I-42d AgInS2(110) on P63/mmc WS2(0001) by r2SCAN+rVV10 with HSE06 band edges → valence offset (film less substrate) -0.78 eV, conduction offset (film less substrate) -0.83 eV
P63mc MgTe(10-10) on top of Pbam Ca2SnO4(010) by r2SCAN+rVV10 with HSE06 band edges → valence offset (film less substrate) 2.68 eV, conduction offset (film less substrate) 1.31 eV
I4/mcm KN3(112) on top of Pca21 CoAsS(010) by r2SCAN+rVV10 with HSE06 band edges → valence offset (film less substrate) -0.53 eV, conduction offset (film less substrate) 3.21 eV
P-4m2 Si3Ge(112) [diamond structure (110)] on top of P-4m2 Ga2AsP(112) [zincblende (110)] by r2SCAN+rVV10 with dielectric-dependent hybrid r2SCAN band edges (remark: not checked against measurements) → valence offset (film less substrate) 0.35 eV, conduction offset (film less substrate) -0.70 eV
Pnma YFeO3(100) on top of F-43m GaP(110) by r2SCAN+rVV10 with HSE06 band edges → valence offset (film less substrate) -2.48 eV, conduction offset (film less substrate) -1.06 eV
P-1 Ca2V2O7(001) on top of P63/mmc MoSe2(0001) by r2SCAN+rVV10 with HSE06 band edges → valence offset (film less substrate) -2.29 eV, conduction offset (film less substrate) 0.81 eV
P-3m1 HfS2(0001) on top of P63/mmc MoS2(0001) by r2SCAN+rVV10 with HSE06 band edges → valence offset (film less substrate) -1.12 eV, conduction offset (film less substrate) -0.72 eV
F-43m ZnTe(100) on Ia-3 AgSbF6(100) by r2SCAN+rVV10 with HSE06 band edges → valence offset (film less substrate) 2.51 eV, conduction offset (film less substrate) 1.21 eV
I-42d ZnGeP2(110) on top of F-43m ZnS(110) by r2SCAN+rVV10 with dielectric-dependent hybrid r2SCAN band edges (remark: not checked against measurements) → valence offset (film less substrate) 1.54 eV, conduction offset (film less substrate) -0.54 eV
P-6m2 InSe(0001) on top of P-31m CaSb2O6(10-11) by r2SCAN+rVV10 with HSE06 band edges → valence offset (film less substrate) 2.74 eV, conduction offset (film less substrate) -0.97 eV
Cmc21 BaZnF4(010) on R-3m CdCN2(01-12) by r2SCAN+rVV10 with HSE06 band edges → valence offset (film less substrate) -3.70 eV, conduction offset (film less substrate) -0.13 eV
F-43m AlAs(110) on P-4m2 AlInP2(100) [zincblende (110)], fit 2 by HSE06 (remark: not checked against measurements) → valence offset (film less substrate) 0.15 eV, conduction offset (film less substrate) -0.06 eV
Pnma CaSnO3(001) on Pm-3m BaSnO3(110) by HSE06 (remark: this method missed its lab check) → valence offset (film less substrate) -0.02 eV, conduction offset (film less substrate) 1.60 eV
Fd-3m MgAl2O4(111) on top of P63/mmc MoS2(0001) by r2SCAN+rVV10 with HSE06 band edges → valence offset (film less substrate) -0.33 eV, conduction offset (film less substrate) 5.49 eV
Fm-3m Mg2Sn(111) on Aea2 Si2CN4(100) by r2SCAN+rVV10 with HSE06 band edges → valence offset (film less substrate) 2.99 eV, conduction offset (film less substrate) -2.74 eV
P-4m2 AlInAs2(001) [zincblende (100)] on top of F-43m GaAs(100), coincidence cell 2 by r2SCAN+rVV10 with dielectric-dependent hybrid r2SCAN band edges (remark: not checked against measurements) → valence offset (film less substrate) -0.22 eV, conduction offset (film less substrate) 0.02 eV
Fm-3m MnO(100) on top of P-4m2 InGaSb2(001) [zincblende (100)] by r2SCAN+rVV10 with HSE06 band edges → valence offset (film less substrate) -1.91 eV, conduction offset (film less substrate) 0.98 eV
Ia-3 Y2O3(110) on top of Pm-3m Sr3BiN(110) by r2SCAN+rVV10 with HSE06 band edges → valence offset (film less substrate) -4.32 eV, conduction offset (film less substrate) 0.63 eV
P212121 BaSiO3(001) on top of P63/mmc BN(0001) by r2SCAN+rVV10 with HSE06 band edges → valence offset (film less substrate) 0.07 eV, conduction offset (film less substrate) 1.01 eV
P-3m1 CaMg2Sb2(0001) on R-3 ScCl3(0001) by r2SCAN+rVV10 with HSE06 band edges → valence offset (film less substrate) 4.46 eV, conduction offset (film less substrate) 0.48 eV
P2/c ScNbO4(11-1) on top of P21/c HfO2(11-1) by r2SCAN+rVV10 with HSE06 band edges → valence offset (film less substrate) -0.47 eV, conduction offset (film less substrate) -1.00 eV
P42/nmc HfO2(001) on top of P42/mnm RuIn3(001) by r2SCAN+rVV10 with HSE06 band edges → valence offset (film less substrate) -4.73 eV, conduction offset (film less substrate) 1.01 eV
Pa-3 MgTe2(100) on R-3m BaNiF6(10-10) by r2SCAN+rVV10 with HSE06 band edges → valence offset (film less substrate) 3.12 eV, conduction offset (film less substrate) 0.88 eV
F-43m BP(110) on R-3c GaBO3(10-11) by r2SCAN+rVV10 with HSE06 band edges → valence offset (film less substrate) 3.60 eV, conduction offset (film less substrate) -0.75 eV
P21/c As2S3(010) on top of Pbam PbZrO3(100) by r2SCAN+rVV10 with HSE06 band edges → valence offset (film less substrate) 0.28 eV, conduction offset (film less substrate) -0.55 eV
C2/c LuNbO4(010) on I41/a CaWO4(112) by r2SCAN+rVV10 with HSE06 band edges → valence offset (film less substrate) -0.05 eV, conduction offset (film less substrate) -0.43 eV
P-4m2 Ga2AsP(100) [zincblende (110)] on P-4m2 AlGaAs2(100) [zincblende (110)] by r2SCAN+rVV10 with HSE06 band edges (remark: not checked against measurements) → valence offset (film less substrate) 0.08 eV, conduction offset (film less substrate) 0.08 eV
F-43m InAs(110) on top of P-4m2 InGaAs2(100) [zincblende (110)] by r2SCAN+rVV10 with dielectric-dependent hybrid r2SCAN band edges (remark: not checked against measurements) → valence offset (film less substrate) -0.03 eV, conduction offset (film less substrate) -0.33 eV
F-43m CdS(100) on top of P63/mmc MoTe2(0001) by r2SCAN+rVV10 with HSE06 band edges → valence offset (film less substrate) -0.69 eV, conduction offset (film less substrate) 0.21 eV [lab value: the interface of MoTe2 with CdS (wurtzite): valence band offset = 0.9 eV (MoTe2's edge is the higher, textured CdS(0001) film on MoTe2(0001), photoemission)]
P63/mmc MoS2(0001) on top of P21/c XeF4(10-2) by r2SCAN+rVV10 with HSE06 band edges → valence offset (film less substrate) 3.91 eV, conduction offset (film less substrate) 0.70 eV
P-4m2 Ga2AsP(100) [zincblende (110)] on top of Pnma YCrO3(001) by r2SCAN+rVV10 with HSE06 band edges → valence offset (film less substrate) 1.91 eV, conduction offset (film less substrate) -0.77 eV
Cmcm InBr(010) on top of P42/mnm TiO2(100) by r2SCAN+rVV10 with HSE06 band edges → valence offset (film less substrate) 3.11 eV, conduction offset (film less substrate) 1.05 eV